Calculated properties

We ran PBEsol on HSE06 geometries on Cu on Zr's site in monoclinic ZrO2 [P21/c] (charge 0, spin 1/2, about C1 symmetry, nucleus: Zr with 7 O at 2.04 to 2.27 Å, 4.74 Å from the atom with the most spin) (remark: hardly checked against measurements for such a metal; the isotropic part lacks core polarization) and found that its axial hyperfine parameter b of ⁹¹Zr (defined by A∥ = a + 2b) is -1.06 MHz. When WGe₂ [Pnma] (r2SCAN structure, axes b < a < c) is calculated with PBEsol + Boltzmann transport with a constant relaxation time (remark: the same calculation in r2SCAN missed its lab check on Hall coefficients for a constant mean free path; a component's sign depends on the scattering that is assumed), the ordinary Hall coefficient for B ∥ a and ωcτ ≪ 1 at 295 K (RH < 0 for electrons) is 3.52 ×10⁻¹⁰ m³/C, the ordinary RH at 295 K (H ∥ b, low-field limit, negative if electron-like) is -54.6 ×10⁻¹⁰ m³/C, the 295 K low-field ordinary Hall coefficient (B along c, electrons negative, holes positive) is -21.2 ×10⁻¹⁰ m³/C and the ordinary Hall effect (OHE) coefficient averaged over orientations at 295 K (weak field, negative for electrons) is -24.1 ×10⁻¹⁰ m³/C. When Znᵢ in cubic diamond (C) (neutral) is calculated with HSE06 (partly with r²SCAN force constants) + T-matrix (remark: not checked against measurements; from a small supercell, whose images affect the defect strongly), the resonant frequency of phonon–defect scattering is 7.1 THz. We ran optB88-vdW//rev-vdW-DF2 on the reaction SiCH2CHCH2* → CH2CHCH2* + Si* on Si-terminated NiSi2(111) (remark: the same calculation in rev-vdW-DF2 missed its lab check) and found that its activation energy from the adsorbed reactant is 0.80 eV. When substitutional Mg on the Si site 0.6 Å below the Ni-terminated δ-Ni₂Si(100) surface (axes b < a < c) is calculated with r²SCAN+rVV10 on rescaled rev-vdW-DF2 geometries (remark: the same calculation in rev-vdW-DF2 missed its lab check on pure metals), the segregation energy ΔE_seg referenced to a like site 3.5 Å beneath the surface (negative values favour this site) is -0.02 eV. We ran ωB97X-D3(BJ) on the gas-phase transition state leading from Rh(CH₂CHCH₂)(CO)₂ and H₂ to the oxidative-addition product RhH₂(CH₂CHCH₂)(CO)₂ (singlet path, step 1 of 2) and found that its internuclear distance R(H-H) of the bond that undergoes scission is 0.80 Å, its Mayer bond order of the breaking H–H bond is 0.80, its Rh–H bond length (shorter bond formed by the reaction) is 1.95 Å, its bond order from Mayer analysis of the shorter Rh–H bond formed on going from reactants to products is 0.20, its Rh-H distance, longer of the reaction's new bonds is 1.99 Å and its Mayer bond order of the longer Rh-H bond formed in the reaction is 0.19. When Cl on O's site in WO3 [P21/c] (on the 4e site with 2 W neighbours at a mean 1.97 Å) is calculated with r²SCAN with HSE06 band edges (remark: a further charge may be stable; this method missed its lab check), the maximum stable charge state is 1 e and the lowest stable charge state q is 0.00 e. When the reaction GaMe3 → GaMe2* + Me* (dissociative adsorption) on bare β-Si3N4(0001) (1.50 nm² cell) is calculated with HSE06-D3(BJ)//r²SCAN+rVV10, the calculated HOMO–LUMO gap of the thin slab before reaction (including surface states) is 3.77 eV, the top of the slab's occupied states referenced to vacuum before the step is -6.76 eV, the E_LUMO of the slab vs. vacuum (before the step) is -2.99 eV and the calculated thin-slab band gap including surface states with the products adsorbed is 3.69 eV. When the gas-phase dissociative ionization e⁻ + SiMe2(CF3) → SiMe(CF3)⁺ + CH3 + 2 e⁻ is calculated with CCSD(T)//ωB97X-D3(BJ) (remark: not checked against measurements), the 0 K thermochemical threshold energy is 11.67 eV. We ran LAK on r²SCAN geometries on a Zn atom (bonded to 3 O and 1 H; to 3 O without the defect; 1.65 Å from the defect) at interstitial H (charge -1; as H on metal; nearest metals Zn at 1.6 Å, Zn at 1.7 Å, In at 2.7 Å, Zn at 2.7 Å and In at 2.8 Å) in amorphous In-Zn oxide (In:Zn = 1:3) (remark: such values missed their lab check; a learned potential made the glass; usually not the lowest form at this charge) and found that its C_Q(⁶⁷Zn) is 19.1 MHz. We ran r2SCAN on an In atom (with a share of the trapped electrons; neighbours O at 2.11, 2.23, 2.24, 2.32 and 2.32 Å; nearest metal In at 2.86 Å; 3.62 Å from the defect) at an O vacancy holding one H (charge -1; as H on metal; the missing O was bonded to 1 In and 2 Zn; nearest metals Zn at 1.9 Å, Zn at 2.3 Å, Zn at 2.9 Å, In at 2.9 Å and Zn at 3.3 Å) in amorphous In-Ga-Zn oxide (In:Ga:Zn = 1:1:2) (remark: such values missed their lab check, which had only other elements; a learned potential made the glass; it may ionize in a larger cell; metals trap two of the electrons, and in HSE06 such forms are almost never as stable as charge +1; includes a lasting rearrangement of the glass) and found that its nuclear quadrupole interaction constant C_Q(¹¹⁵In) is 135 MHz and its electric field gradient asymmetry parameter is 0.39. We ran PBEsol ΔSCF on r²SCAN+rVV10 geometries on a C atom (in C6H18N3Sn; bonded to 3 H and N; one of 6 alike) of reacted Sn(NMe2)4 (split into C6H18N3Sn (on Si) and C2H6N (on Si)) on bare Si(100), with buckled dimers (p(2×2)) (coverage 0.85 per nm²) (remark: not checked against measurements; other products may be lower) and found that its C 1s binding energy shift with respect to C bound to 3 H and one N in gas-phase TDMASn is -0.25 eV. When S_O in bixbyite In₂O₃ (net spin 0 μB at charge +4 and 1 μB at charge +3, in a metastable form at charge +4) is calculated with DD-r²SCAN (remark: the same atoms are lower as another defect; one charge is never the lowest (negative U); one vibration describes it poorly; the host also self-traps holes; such barriers missed their lab check, and real ones can be far lower), the classical hole capture barrier at charge +3 from the configuration coordinate diagram is 0.52 eV. We ran optB86b-vdW on r²SCAN geometries on germanium impurity atoms dissolved in AlRu [Pm3̄m] (rich limits set by the pure elements or spontaneous vacancies, ignoring other compounds) (remark: the same calculation in r2SCAN missed its lab check; this route is in doubt) and found that its equilibrium activation energy Q for diffusion via Ru vacancies in the Ru-rich limit, measured from its lowest-energy site is 5.11 eV, its Ru-rich equilibrium activation enthalpy of diffusion via V_Al, with its most stable site as the zero of energy is 5.33 eV, its Al-rich equilibrium activation enthalpy of diffusion via V_Ru, with its most stable site as the zero of energy is 2.17 eV and its equilibrium activation energy Q for diffusion via Al vacancies in the Al-rich limit, measured from its lowest-energy site is 7.41 eV. When an ordered monolayer of the phosphonic acid C8H19O3P (R-PO(OH)2 → RPO3H* + ½ H2, R = octyl) on bare Ta(110) is calculated with r²SCAN+rVV10 on rev-vdW-DF2 geometries (remark: not checked against measurements; a small difference, which magnifies errors), the differential reaction energy per molecule from 3.72 to 4.35 molecules/nm² (negative = favorable) is -4.5 eV and the differential reaction energy per molecule from 4.35 to 5.21 molecules/nm² (negative = favorable) is -2.8 eV. We ran r²SCAN-D4//ωB97X-D3(BJ) on gaseous Zr(NMe2)2 (name: bis(dimethylamido)zirconium) (remark: not checked against measurements; a ground state's spin is unsure; not a one-electron transition, so may not be a spectrum's first strong band) and found that its ionisation energy (vertical) is 5.54 eV. We ran G0W0 from r²SCAN + r²SCAN relaxation energies on Cu_Ti in cubic TiSrO₃ [Pm3̄m] (remark: less sure for a partly filled d or f shell; the host's gap is unsure; a doubtful quasiparticle; not converged with the cell's size; not checked against measurements) and found that its (-2/-3) thermodynamic transition level above the valence band edge is 3.61 eV. When Rh(CH₂CHCH₂)₃* → Rh(CH₂CHCH₂)₂(CH₂CHCH)* + H* on Rh(111) precovered with 5.7 NH/nm² (1.57 nm² cell) is calculated with rev-vdW-DF2 (remark: this method missed its lab check on clean surfaces' barriers; the barrier may be too low, as DFT didn't follow the whole path; any barrier to entering the layer is left out; DFT didn't follow the whole path), the energy of the activated complex relative to the reactant in the gas phase is 0.19 eV. When one H2O molecule in borophosphosilicate glass with three B and two P to 14 Si (modelled as Si28B6P4O75) (at one cell's bottleneck, in a ring of 7 Si, 1 B, 3 P and 11 O atoms, centred 2.12 Å from the nearest atom of the undisturbed glass, closest contact H to O 1.80 Å, at the transition state) is calculated with r²SCAN+rVV10 (remark: the glass is a bond-switching model), the highest harmonic frequency from the guest-only partial Hessian is 3680 1/cm, the 2nd largest harmonic wavenumber of the guest species with the host immobilized is 3570 1/cm, the rigid-host harmonic frequency ω of guest mode 3 (in descending order of frequency) is 1630 1/cm, the 4th highest harmonic frequency of the guest (host atoms fixed) is 690 1/cm, the 5th highest harmonic frequency of the guest (host atoms fixed) is 540 1/cm and the 6th highest harmonic frequency of the guest (host atoms fixed) is 530 1/cm. When Oᵢ in B3 AlP (neutral) is calculated with r2SCAN (remark: rough, as an atom is too loosely held to be harmonic; its structure depends on the supercell's size), the O–P stretching force constant for the nearest P atom is 30.8 eV/Å², the O–Al stretching force constant for the nearest Al atom is 22.1 eV/Å², the O–Al stretching force constant for the 2nd nearest Al atom is 0.5 eV/Å², the spring constant for stretching between oxygen and the 3rd closest aluminum atom is 0.5 eV/Å² and the O–P stretching force constant for the 2nd nearest P atom is 1.8 eV/Å². We ran r²SCAN+rVV10 on AlN (wurtzite), Lu content 33.3% of cation sites (stress-free, one quasi-random Al32Lu16N48 cell) and found that its mass per unit volume is 6.181 g/cm^3, its effective polar phonon frequency perpendicular to c is 582 1/cm and its effective polar phonon frequency parallel to c is 484 1/cm. We ran rev-vdW-DF2 on an atomic carbon adsorbate layer on the Sc/Si-terminated ScSi(010) slab (bulk cell with c < a < b) (1.16 nm² cell) (remark: not checked against measurements) and found that its integral formation energy per adsorbate at 0.9 nm⁻², CH₄(g)/H₂(g) references is 2.24 eV. When Cd on Ge's site in diamond-cubic Ge [Fd-3m] (charge -2, no free-carrier scattering, 1e20 defects/cm³) is calculated with PBEsol (partly with r²SCAN force constants) + T-matrix and Boltzmann transport (remark: the same calculation in r2SCAN missed its lab check on dopants that give free carriers; the host's gap nearly or wholly closes in this functional; sensitive to a small gap between the defect's levels), the mode-averaged phonon-defect scattering rate at ν = 0.5 THz is 0.088 ns⁻¹, the mode-averaged phonon-defect scattering rate at ν = 1 THz is 2.4 ns⁻¹, the mode-averaged phonon-defect scattering rate at ν = 1.5 THz is 150 ns⁻¹, the mode-averaged phonon-defect scattering rate at ν = 2 THz is 97 ns⁻¹, the mode-averaged phonon-defect scattering rate at ν = 3 THz is 59 ns⁻¹ and the mode-averaged phonon-defect scattering rate at ν = 4 THz is 5.7 ns⁻¹. When trimethyl(pyrrolidino)silane adsorbed on amorphous SiO2 with 4.1 OH per nm² (coverage 0.69 per nm², reacted: SiC7H18N (with H from the surface, unbound)) is calculated with HSE06-D3//r²SCAN+rVV10 (remark: the same calculation in r2SCAN+rVV10 missed its lab check; one small patch, and a learned potential made the glass; the surface is metastable, as it has a lower form; other products may be lower), the E_ads for reactive adsorption from the gas phase (negative if exothermic) is -1.24 eV.